Calculated properties

* gas-phase oxidative-addition pathway from CoCl2 + CH3OH to CoH(CH3O)Cl2: PBE0-D3(BJ)//ωB97X-D3(BJ) (remark: the same calculation in ωB97M-V missed its lab check on activation energies) activation enthalpy at 298 K (from separated reactants, doublet path) 245.9 kJ/mol
* bare monoclinic ZrO2(-111), surface O atom (bonded to 2 Zr, and to Zr of the adsorbate; 0.1 Å above the adsorbate-free surface's top heavy atom) beside intact adsorbed Zr(NEtMe)4, coverage 0.75 per nm²: r²SCAN ΔSCF on r²SCAN+rVV10 geometries (remark: its lab check passed, but had no case like this) core-level O 1s binding energy (from the vacuum level of the adsorbate-free surface, calibrated to one measured line) 534.56 eV, core-level O 1s binding-energy shift (relative to the substrate's own line) -0.59 eV, initial-state part of the O 1s shift (relative to the substrate's own line) -0.58 eV, final-state (screening) part of the O 1s shift (relative to the substrate's own line) -0.01 eV
* wurtzite AlN (P63mc, hexagonal), germanium–calcium complex (Ge_Al–Ca_Al), charge -1, spin 1/2, about C1 symmetry, nucleus: Ca with 5 N at 2.19 to 2.96 Å, part of the defect, 3.28 Å from the atom with the most spin: PBEsol on HSE06 geometries (remark: this charge is never the stable one; the isotropic part lacks core polarization) isotropic ⁴³Ca hyperfine coupling a -0.24 MHz, axial ⁴³Ca hyperfine coupling b (A∥ = a + 2b) -0.12 MHz
* 3C-SiC (F-43m), V on C's site, charge +1, 2 unpaired electrons, V relaxed off the site, like an interstitial beside a vacancy, no free-carrier scattering: PBEsol (partly with r²SCAN force constants) + T-matrix and Boltzmann transport (remark: the same calculation in r2SCAN missed its lab check on dopants that give free carriers; the defect's scattering is probably a little low; leaves out scattering by the defect's spin or reorientation; may not be converged in the phonon mesh; sensitive to a small gap between the defect's levels) threshold defect concentration (lowering the lattice thermal conductivity at 300 K by 10%) 2.2e+18 cm⁻³, threshold defect concentration (lowering the lattice thermal conductivity at 300 K by 50%) 3e+19 cm⁻³
* bare W(110), surface W atom (bonded to 10 W, and to F and C of the adsorbate; 0.1 Å above the adsorbate-free surface's top heavy atom) beside reacted CF2 (split into CF (on W) and F (on W)), coverage 0.88 per nm²: r²SCAN ΔSCF on r²SCAN+rVV10 geometries (remark: its lab check passed, but had no case like this; other products may be lower) core-level W 4f7/2 binding energy (from the Fermi level, calibrated to one measured line) 31.50 eV, core-level W 4f7/2 binding-energy shift (relative to the substrate's own line) 0.11 eV, initial-state part of the W 4f7/2 shift (relative to the substrate's own line) 0.34 eV, final-state (screening) part of the W 4f7/2 shift (relative to the substrate's own line) -0.23 eV
* Si0.5Ge0.5(100)-p(2×2) (clean, asymmetric-dimer model), C atom (bonded to 3 C) of intact adsorbed Ru(EtCp)2, adsorbed at a surface density of 0.82 × 10¹⁴ per cm²: r²SCAN ΔSCF on r²SCAN+rVV10 geometries (remark: not checked against measurements; one random arrangement of the alloy; partly dissociated, with a bond stretched by over 18%) initial-state part of the C 1s shift (relative to C bonded to 3 C and Ru in gaseous Ru(EtCp)2) 1.05 eV
* amorphous oxide with a metal composition of In:Ga:Zn = 1:4:1, O atom (neighbours Ga at 1.83 Å (which has 4 O), Ga at 1.90 Å (4 O), Zn at 2.00 Å (4 O); 2.4 Å from the defect) at an O vacancy (charge +2; the missing O was bonded to 2 Ga and 1 Zn; nearest metals Ga at 2.3 Å, Zn at 2.4 Å, Ga at 2.6 Å, Ga at 3.5 Å and Ga at 3.6 Å): DFT (r2SCAN) (remark: not checked against measurements; a learned potential made the glass; without the cell's charged background, about 0.2 eV higher per unit of positive charge; with the core hole its sign may differ) initial-state O 1s binding-energy shift (relative to its element's mean in the defect-free film) 0.60 eV, initial-state O 1s binding-energy shift (relative to the same atom without the defect) 1.21 eV
* HfO2(-111) (monoclinic, hydroxylated, 2.3 terminal OH nm⁻² + 2.3 bridging OH nm⁻²), surface O atom (bonded to 3 Hf, and to Si of the adsorbate; 1.4 Å below the adsorbate-free surface's top heavy atom) beside the adsorbed product of the step O-SiH2(NHtBu)* + H2O → O-SiH2(OH)* + tBuNH2 (earlier: SiH2(NHtBu)2 binds at O-H and loses NHtBu as tBuNH2), adsorbed at a surface density of 0.76 × 10¹⁴ per cm²: r²SCAN on r²SCAN+rVV10 geometries (remark: the product may have lower forms) Bader charge of O (ground state) -1.47 e, Bader charge of O (with the core hole, counting its charge) -0.89 e